DFT results

HSE06 run on Cu2MoSe4 (space group P-42m), sheet, 2 layers finished: calculated band gap = 1.64 eV
TASK run on orthorhombic GeMg₂O₄(010) (space group Pbam), film thickness 9.0 Å finished: calculated band gap = 5.26 eV; vs expt.: GeMg2O4 (spinel, Fd-3m): optical gap 5.1 eV (film, spectroscopic ellipsometry)
MACE-MPA-0 (machine-learned potential) run on orthorhombic SrSnO3 (space group Pnma), (001) surface, 11.4 Å film finished: surface formation energy = 1.11 J m⁻²
r2SCAN+rVV10 run on Mo₅Se₈Te₂, Sc_Mo center (site 4 of 5) in a sheet, 20% Sc substitution finished: E_vac − E_F = 5.44 eV